Calculated properties

[transition-state theory with Eckart tunneling on PBE0-D3(BJ)//ωB97X-D3(BJ)] the gas-phase oxidative addition Ru(PF3)4 + CH4 → RuH(CH3)(PF3)4 (remark: the same calculation in ωB97M-V missed its lab check on rates; may be far slower at low pressure): log10 of the rate constant in cm³ molecule⁻¹ s⁻¹ (100 °C, high-pressure limit) = -15.9, log10 of the rate constant in cm³ molecule⁻¹ s⁻¹ (200 °C, high-pressure limit) = -15.4, log10 of the rate constant in cm³ molecule⁻¹ s⁻¹ (300 °C, high-pressure limit) = -15.0, log10 of the rate constant in cm³ molecule⁻¹ s⁻¹ (400 °C, high-pressure limit) = -14.7
[RPBE on r2SCAN+rVV10 geometries] Ru/o-Hf0.5Zr0.5O2/Ru stack in short circuit ((111)-oriented Pca2_1 film, (0001)-oriented metal), 6 cation planes thick, ordered alloy, hcp Ru strained to fit the film, abrupt single-domain model, polarization counted from cubic fluorite, with Sc in place of all the outermost cations and 1/2 O removed for each outermost cation at its top interface, polarized toward the top interface (remark: the same calculation in HSE06 missed its lab check): electron barrier (interface that the polarization points away from) = 1.61 eV, electron barrier (interface that the polarization points toward) = 1.93 eV, hole barrier (interface that the polarization points away from) = 2.49 eV, hole barrier (interface that the polarization points toward) = 2.17 eV
[DFT (r2SCAN)] amorphous In-Ga-Zn oxide (In:Ga:Zn = 1:3:6), O atom (neighbours Ga at 1.88 Å (which has 4 O), Zn at 1.97 Å (4 O), Zn at 2.04 Å (3 O), In at 2.13 Å (5 O); 2.62 Å from the defect) at an O vacancy holding one H (charge +1; as H on metal; the missing O was bonded to 1 Ga and 3 Zn; nearest metals Zn at 1.8 Å, Zn at 1.8 Å, Zn at 2.7 Å, Zn at 2.9 Å and Ga at 2.9 Å) (remark: not checked against measurements; a learned potential made the glass; includes a lasting rearrangement of the glass; without the cell's charged background, about 0.2 eV higher per unit of positive charge; with the core hole its sign may differ): initial-state O 1s binding-energy shift (relative to its element's mean in the defect-free film) = 0.87 eV, initial-state O 1s binding-energy shift (relative to the same atom without the defect) = 0.18 eV
[HSE06 on r2SCAN geometries] amorphous oxide with a metal composition of In:Ga:Zn = 3:1:2, O atom (bonded to 5 In; to 4 In without the defect; 2.82 Å from the defect) at an O vacancy (charge 0; the missing O was bonded to 4 In; nearest metals In at 2.0 Å, In at 2.1 Å, In at 2.2 Å, In at 2.6 Å and Ga at 3.5 Å) (remark: such values missed their lab check; a learned potential made the glass; includes a lasting rearrangement of the glass): quadrupole coupling C_Q of ¹⁷O = 1.59 MHz
[r2SCAN on r2SCAN+rVV10 geometries] amorphous Hf2Si2O5N2 network, reaction Si-O + H2 → Si-H + H-O of one molecule with one Si-O bond, one typical bond, r = 1.63 Å, θ(Si–O–Si) = 132°, nearest neighbors of attacked Si: 1 O and 3 N, of leaving O: 2 Si (remark: barely checked against measurements; a learned potential made the glass; probably about 0.2 eV too low, to judge by coupled cluster on molecules; the search is unsure in glasses with a metal; the highest of 2 saddles; the attacked bond doesn't fully break; a higher saddle may lie on the way; the search may have missed a lower form): transition-state energy (relative to the free gas and the empty glass) = 2.45 eV, activation barrier (from the molecule's lowest state beside the bond) = 2.55 eV
[RPBE at r2SCAN's lattice] HfZrO4 (Pc), La on Zr's site next to interstitial H, polar orthorhombic phase, Hf and Zr in alternate (001) planes, charge 0, C1 symmetry, local vibrational mode: the 2nd highest of 2, a bend or wag of H across its bond to O: harmonic wavenumber = 908 cm-1
[r2SCAN ΔSCF on r2SCAN+rVV10 geometries] adsorbate-free Cu(111), surface Cu atom (bonded to 9 Cu, and to I of the adsorbate; level with the adsorbate-free surface's top heavy atom; one of 6 alike) beside reacted BI3 (split into BI (on Cu) and 2 × I (on Cu)), surface concentration Γ = 1.14 nm⁻² (remark: its lab check passed, but had no case like this; other products may be lower): core-level Cu 2p3/2 binding energy (from the Fermi level, calibrated to one measured line) = 932.68 eV, core-level Cu 2p3/2 binding-energy shift (relative to the substrate's own line) = -0.12 eV, initial-state part of the Cu 2p3/2 shift (relative to the substrate's own line) = -0.23 eV, final-state (screening) part of the Cu 2p3/2 shift (relative to the substrate's own line) = 0.11 eV
[RPBE-D3//r2SCAN+rVV10] NH2 on Cl-functionalized α-cristobalite SiO2(101) (4.9 Cl per nm²), 0.61 intact molecules per nm² (remark: not checked against measurements; at best metastable, as a reacted form is lower in r2SCAN+rVV10): adsorption energy (negative if bound) = -0.24 eV
[DFT-PBEsol] rock-salt MgO with 2 B for Mg and 2 N for O in 16 formula units, lowest arrangement found, stress-free, space group Cc, pseudocubic axes a ≤ b ≤ c (remark: the same calculation in PBEsol on the r2SCAN+rVV10 structure missed its lab check; the rock-salt cell is probably only metastable): optical permittivity along a = 3.26, optical permittivity along b = 3.35, optical permittivity along c = 3.31
[LAK on r2SCAN geometries] a-InGaZnO4 (low density, 5.53 g/cc), In atom (bonded to 4 O; 2.84 Å from the defect) at an O vacancy holding one H (charge -1; as H on metal; the missing O was bonded to 3 In and 1 Zn; nearest metals Zn at 2.1 Å, In at 2.3 Å, In at 2.5 Å, In at 2.5 Å and In at 2.8 Å) (remark: such values missed their lab check, which had only other elements; a learned potential made the glass; it may ionize in a larger cell; metals trap two of the electrons, and in HSE06 such forms are almost never as stable as charge +1; the sign means little, as η is near 1): quadrupole coupling C_Q of ¹¹⁵In = 114 MHz
[r2SCAN+rVV10] shorted FeCAP made of (001)-oriented Pca21 Hf0.5Zr0.5O2 and (111)-oriented, titanium-terminated TiN electrodes, 8 cation layers, ordered alloy, rock-salt TiN pseudomorphic to the film, abrupt, single domain, P = 0 for cubic fluorite, electrode metal of the first plane at the top interface substituted by W, P pointing away from the top interface (remark: not checked against measurements; the film became distorted at an interface): out-of-plane electric field in the film (negative if it opposes the polarization) = -5.3 MV/cm
[DD-PBE0 on r2SCAN+rVV10 geometries] anatase TiO2 with 1 Pb for Ti and 2 F for O in 16 formula units, lowest arrangement found, stress-free, space group P-4m2 (remark: not checked against measurements): theoretical band gap = 3.0 eV
[r2SCAN+rVV10 on rescaled rev-vdW-DF2 geometries] B absorbed interstitially below the TiN(100) surface, 1.4 B/nm², most stable site at a depth of 2.15–4.3 Å (remark: the same calculation in rev-vdW-DF2 missed its lab check on pure metals): absorption energy (B taken from gaseous BH3 minus 3/2 H2, negative if exothermic) = 4.58 eV, energy relative to B on the surface = 3.89 eV
[optB88-vdW//rev-vdW-DF2] reaction Ti(N(CH3)2)3Cp(g) + 33/8 SiH2Cl2(g) → TiSi(s) + 2 SiHCl3(g) + 3 CH3NCH2(g) + 9/8 SiCl2(g) + 5/2 C2H4(g) + 17/8 H2(g) (remark: this method missed its lab check, putting depositions too far uphill): electronic reaction energy = 5.81 eV, reaction free energy with each gas at 1 bar (200 °C) = 1.47 eV, reaction free energy with each gas at 1 bar (300 °C) = 0.64 eV, reaction free energy with each gas at 1 bar (400 °C) = -0.18 eV
[PBE0-D3(BJ)/SMD//B3LYP-D4 with no outer waters] aqueous conversion of [Sc(C2H5O7P2)(H2O)4] (pentagonal bipyramidal, singlet, ligand bound by 3 phosphoryl O, protonated at alcohol O and phosphoryl O) to [Sc(C2H5O7P2)(H2O)6] (square antiprismatic, singlet, ligand bound by 2 phosphoryl O, protonated at alcohol O and phosphoryl O), balanced by liquid water; ligand, in any protonation state: 1-hydroxyethane-1,1-diphosphonate (remark: not checked against measurements): standard Gibbs energy change at 25 °C = 23.9 kJ/mol
[DD-PBE0 on HSE06 geometries] 4H-SiC (P63mc), S on C's site next to S on C's site, 4H polytype, charge +1, spin 1/2, on the hexagonal site of C and the quasi-cubic site of C, about Cs symmetry, nucleus: Si with 4 C at 1.88 to 1.89 Å, 2.73 Å from the atom with the most spin, mean of 2 alike: net spin on the atom (in its Voronoi cell) = 0.052 electrons
[binary-encounter-Bethe (BEB) theory on Hartree-Fock orbitals with an ωB97M-V threshold] gaseous PtMe2(PMe3), name: dimethyl(trimethylphosphine)platinum (remark: not checked against measurements): peak total electron-impact ionization cross section = 25.2 Å², electron energy at the peak of the ionization cross section = 72 eV
[HISS] bixbyite yttrium oxide, Fe_Y, Y site in a shell of 6 O, mean radius 2.28 Å, charge states 0 and -1 with net moments of 5 μB and 4 μB respectively: mass-weighted displacement ΔQ between the charge states (0/-1) = 1.91 amu^½ Å, largest displacement of an atom between the charge states (0/-1) = 0.18 Å
[HSE06 on r2SCAN geometries] amorphous In-Ga-Zn oxide (In:Ga:Zn = 10:1:1), O atom (bonded to 3 In and 1 Zn; 2.80 Å from the defect) at an O vacancy holding one H (charge -1; as H on metal; the missing O was bonded to 4 In; nearest metals In at 2.0 Å, In at 2.5 Å, In at 2.5 Å, Ga at 2.7 Å and In at 3.2 Å) (remark: such values missed their lab check; a learned potential made the glass; it may ionize in a larger cell; metals trap two of the electrons, and in HSE06 such forms are almost never as stable as charge +1; includes a lasting rearrangement of the glass): quadrupole coupling C_Q of ¹⁷O = -3.13 MHz
[r2SCAN on r2SCAN+rVV10 geometries] pristine GaN(10-10), surface N atom (bonded to 3 Ga, and to Al of the adsorbate; level with the adsorbate-free surface's top heavy atom) beside reacted AlMe2(OiPr) (split into C4H10AlO (on Ga and N) and CH3 (on Ga)), surface concentration Γ = 1.01 nm⁻² (remark: other products may be lower): Bader charge of N (ground state) = -1.81 e, Bader charge of N (with the core hole, counting its charge) = -1.45 e
[LDA + Kubo-Greenwood on PBEsol geometries] cubic rhodium (Fm-3m), S randomly substituted for Rh, N_defects/N_sites = 5.8/100, static ions, directional average (remark: many defects may have changed form on relaxing): residual resistivity = 24.6 μΩ cm, residual resistivity per defect concentration = 4.3 μΩ cm per % of sites
[LAK with a full core hole on r2SCAN geometries] amorphous oxide with a metal composition of In:Ga:Zn = 2:3:1, mean spectrum of 8 random O atoms, defect-free quenched configuration #7, spectral broadening 1 eV, measured ZnO peak used as the energy calibration standard (remark: such values missed their lab check; a learned potential made the glass): onset of the O K-edge absorption (where the cross-section reaches 0.25 Mb) = 532.04 eV, centroid of the O K-edge absorption (over 528 to 548 eV) = 538.47 eV, peak energy of the O K-edge absorption (1st of 2 peaks) = 534.0 eV, peak energy of the O K-edge absorption (2nd of 2 peaks) = 536.9 eV
[hybrid DFT (HSE06)] O_i near the a-HfO2/a-InGaZn4O7 interface, 0.5 Å into the amorphous InGaZn4O7 from interface 1, bonded to 1 Ga + 1 In + 2 Zn at charge 0, bonded to 1 Ga + 1 In + 2 Zn at charge -2 (remark: one site in one model; a metastable level; the glass itself may hold the carrier; includes a wider rearrangement of the stack; the defect moves or rebonds away from this site; this method missed its lab check): transition level above valence band of amorphous HfO2 (-1/-2) = 1.34 eV, transition level below conduction band of amorphous HfO2 (-1/-2) = 4.21 eV
[harmonic transition-state theory on r2SCAN+rVV10//rev-vdW-DF2] reaction Ni(EtCp)2* → Ni(cyclo[C(CHCH3)CHCHCHCH])(EtCp)* + H* on Al/Ni-terminated NiAl(110) precovered with 1.8 CH3CH(CH2)CH3 per nm², 1.64 nm² surface supercell (remark: the same calculation in rev-vdW-DF2 missed its lab check on clean surfaces' barriers; any barrier to entering the layer is left out; may be too fast, as any rise to the separated fragments isn't counted): log10 of the reaction probability per collision from the gas (300 °C, if the layer doesn't block it) = -6.6
[RPBE//r2SCAN+rVV10] (100) HfF4 with one additional HfF4 unit, reaction Hf(CO)* + CO(g) → Hf(CO)2* at the added Hf atom (originally bonded to 6 F), surface unit cell of 1.52 nm² (remark: not checked against measurements): reaction energy of the ligand's uptake = 0.43 eV
[HSE06-D3//r2SCAN+rVV10] SiBr4/monoclinic ZrO2(-111) adsorption system, bare surface, 0.75 intact molecules per nm² (remark: not checked against measurements; at best metastable, as a reacted form is lower in r2SCAN+rVV10): adsorption energy (negative if bound) = -1.18 eV
[hybrid DFT (HSE06)] O vacancy with added F near the amorphous SiO2/amorphous InGaZnO4 interface, 0.8 angstroms inside the InGaZnO4 (amorphous) from interface 1 (remark: one site in one model; a lower structure may be missing; not checked against measurements): binding energy (positive if bound) relative to interstitial F 3.8 Å into the amorphous SiO2 (Fermi level at the VBM of amorphous InGaZnO4) = 2.86 eV
[r2SCAN with half a core hole] amorphous oxide with a metal composition of In:Ga:Zn = 1:2:1, O atom (neighbours Ga at 1.83 Å (which has 4 O), In at 2.10 Å (5 O), In at 2.16 Å (5 O)), defect-free quenched configuration #7, spectral broadening 1 eV, measured ZnO peak used as the energy calibration standard (remark: not checked against measurements; a learned potential made the glass): peak cross-section of the O K-edge absorption (1st of 4 peaks) = 1.06 Mb, peak cross-section of the O K-edge absorption (2nd of 4 peaks) = 0.99 Mb, peak cross-section of the O K-edge absorption (3rd of 4 peaks) = 0.96 Mb, peak cross-section of the O K-edge absorption (4th of 4 peaks) = 0.55 Mb
[LAK on r2SCAN geometries] amorphous oxide with a metal composition of In:Ga:Zn = 3:2:1, In atom (neighbours O at 2.04, 2.10, 2.10, 2.12, 2.37 and 2.50 Å; nearest metal Zn at 3.05 Å; 2.33 Å from the defect) at interstitial H (charge +1; as a hydroxyl; nearest metals In at 2.3 Å, In at 2.5 Å, In at 2.6 Å, Zn at 2.7 Å and In at 2.8 Å) (remark: such values missed their lab check, which had only other elements; a learned potential made the glass): quadrupole coupling C_Q of ¹¹⁵In = -229 MHz, field-gradient asymmetry η = 0.89
[hybrid DFT (HSE06)] CH_Se substitutional complex in monolayer 1T-ZrSe2 without substrate (remark: such values missed their lab check): transition level above valence band (+1/-1) = 0.25 eV, transition level below conduction band (+1/-1) = 0.95 eV, transition level relative to the vacuum level (+1/-1) = -5.93 eV
[PBEsol + Landauer transport] Si at the Σ19 symmetric tilt GB in fcc Al with boundary plane (331) and tilt axis [1-10], replacing Al, 5.75 solute atoms per nm² (remark: the same calculation in r2SCAN missed its lab check on pure metals' clean boundaries; may not be converged): specific resistance added to the clean boundary's = 0.003 fΩ m², specific resistance = 0.341 fΩ m², mean electron reflection probability = 33.2 %, Landauer conductance per area = 0.9720 ×10¹⁵ S/m²
[HSE06 ΔSCF] HfO2-on-SiO2 dielectric stack on the (001) surface of silicon, O atom (bonded to 1 Si at 1.66 Å and 2 Hf at 2.14 to 2.44 Å; 1.7 Å from the defect's centre; 0.4 Å into the amorphous HfO2 from the SiO2/HfO2 interface nearest the channel's upper face) at an O vacancy (charge 0; 0.1 Å into the amorphous HfO2 from the SiO2/HfO2 interface nearest the channel's upper face) in a stack (remark: atoms' shifts narrowly missed their lab check; one small model of the interface; includes a wider rearrangement of the stack; atoms move off their sites; includes this model's interface dipole): core-level O 1s binding-energy shift (relative to the mean line inside the amorphous SiO2 on the channel's upper face without the defect) = -1.08 eV